Simulation summary

Formula & Symmetry & System & Theory & Remark & Result \\
\hline
solid Co(C9H18N)4 (C9H18N has SMILES CC(C)(C)C(=[N-])C(C)(C)C) & - & molecular crystal, space group P-1, 2 formula units per primitive cell & r2SCAN-D4//rev-vdW-DF2 & the same calculation in rev-vdW-DF2 missed its lab check on differences between like compounds; the functionals differ unusually, so an electronic state is unsure & static sublimation energy without vibrational contributions 136.2 kJ/mol; ΔH$_{subl}$ at 298 K (est., static energy less 2RT) 131.2 kJ/mol; D4 contribution to ΔE$_{sub}$ (static) 110.2 kJ/mol \\
β-Ga$_2$O$_3$ & - & $\mathrm{S_{O}}$-$\mathrm{v_{Ga}}$ pair, on the Ga site with 4 O neighbours at a mean 1.84 Å and the O site with 3 Ga neighbours at a mean 1.91 Å, net spin 0 μB at charge -1 and 1 μB at charge -2, in a metastable form at charge -1 & HSE06 & the same atoms are lower as another defect; a lower electronic state was found; one charge is never the lowest (negative U); one vibration describes it poorly; from an extrapolated curve; such barriers missed their lab check, and real ones can be far lower & electron capture barrier from Marcus theory (initial charge state -1) 0.12 eV \\
reactant complex of the gas-phase abstraction Rh(acac)3 + CH3 → Rh(CH3C(O)CHC(CH2)O)(acac)2 + CH4 & - & doublet; acac: acetylacetonate & ωB97X-D3(BJ) & - & ΔS with respect to the free reactants at 298 K and 1 bar -93.3 J/(mol K); Hirshfeld charge of the first reactant fragment 0.02 e; integrated spin density on the atoms of reactant 1 0.03 \\
amorphous phase of In-Ga-Zn-O with 2:3:1 cation stoichiometry & - & O atom (bonded to 1 In and 2 Ga; to 2 In and 2 Ga without the defect; 2.17 Å from the defect) at an O vacancy (charge 0; the missing O was bonded to 2 In and 2 Ga; nearest metals In at 1.9 Å, Ga at 1.9 Å, Ga at 2.4 Å, In at 2.4 Å and In at 3.6 Å) & LAK on r2SCAN geometries & such values missed their lab check; a learned potential made the glass & ¹⁷O C_Q 5.05 MHz \\
rhodium (111) surface, bare before adsorption, with 24.1 × 10¹⁴ O atoms/cm² adsorbed & - & removal of one surface atom as RhO2(g), 0.75 nm² cell & RPBE//r2SCAN+rVV10 & not checked against measurements; a rebuilt layer, which a real surface needn't reach; an upper bound; r2SCAN+rVV10's magnetism here may be an artefact & ΔE$_{rem}$ (minimum over sites found, any ligands supplied by the surface) 3.89 eV \\
amorphous phase of In-Ga-Zn-O with 1:3:2 cation stoichiometry & - & O atom (bonded to 1 Ga and 3 Zn; 3.65 Å from the defect) at an O vacancy (charge 0; the missing O was bonded to 2 Ga and 1 Zn; nearest metals Ga at 1.5 Å, Ga at 1.6 Å, Zn at 1.9 Å, Ga at 3.5 Å and Zn at 3.5 Å) & r²SCAN & not checked against measurements; a learned potential made the glass; with the core hole its sign may differ & initial-state ΔBE(O 1s) vs. the O mean in the defect-free film -0.37 eV; initial-state chemical shift of the O 1s XPS binding energy from the same atom's defect-free value -0.01 eV \\
ordered Hf$_{0.5}$Zr$_{0.5}$O$_2$ & Pc & $\mathrm{Ga_{Hf}}$-$\mathrm{v_{O}}$ pair, on the O site with 2 Hf + 1 Zr neighbours at a mean 2.11 Å, net spin 1 μB at charge -2 and 0 μB at charge -3 & HSE06 + one-dimensional multiphonon theory & it has rearranged away from the named sites; such values missed their lab check badly, and real capture can be far faster & electron-capture cross section of the -2 charge state at 300 K, direct multiphonon process 9.8e-20 cm²; electron-capture cross section of the -2 charge state at 150 K, direct multiphonon process 6.8e-21 cm²; electron-capture cross section of the -2 charge state at 450 K, direct multiphonon process 3.4e-19 cm²; C$_n$ (300 K, direct multiphonon capture, defect charge q = -2 before capture) 8.5e-13 cm³/s; activation energy of the electron capture cross-section near 300 K, charge state -2 0.09 eV \\
amorphous SiO2 with 4.1 OH per nm² & - & etch step (*O)2Si(OH)2 + HF(g) + HF(g) → (*O)SiF(OH)2 + *OH + HF(g) (HF breaking the Si-O back bond, with a second HF as the proton's relay), at a site where one Si atom starts bonded to O at 1.60, O at 1.63, O at 1.64, O at 1.64 Å, 1.45 nm² cell & transition-state theory on HSE06-D3(BJ)//r2SCAN+rVV10 & r2SCAN+rVV10 missed its lab check on barriers; a higher saddle may lie on the way; one patch of a glass that a learned potential made; one site of one small amorphous model; the surface is metastable, as it has a lower form & log10 of the surface reaction rate constant in s⁻¹ at 25 °C, from the adsorbed state -12.2; log10 of the surface reaction rate constant in s⁻¹ at 250 °C, from the adsorbed state -2.1; log10 of the surface reaction rate constant in s⁻¹ at 600 °C, from the adsorbed state 3.2 \\